Computed values

ordered Ga0.75Al0.25N in R3m, No. 160 was studied in DFT-PBEsol, where its frequency of the lowest Γ-point optical mode (negative values denote imaginary frequencies) equals 103.2 cm^-1, its orientation-averaged phonon thermal conductivity at room temperature equals 120.5 W m-1 K-1, its 300 K lattice thermal conductivity (LTC) transverse to the c axis equals 140.2 W m-1 K-1 and its average κL at room temperature (isotopically pure) equals 134.9 W m-1 K-1.
Within DFT-PBEsol, LaYTa2O8 in P2 (+2.4% biaxial strain in the (001) plane) is found to have a frequency of the lowest Γ-point optical mode (negative values denote imaginary frequencies) of 72.54 cm^-1, a relative permittivity εr (electronic contribution, averaged over directions) of 4.689 and a long-wavelength index of refraction (isotropic average) of 2.165.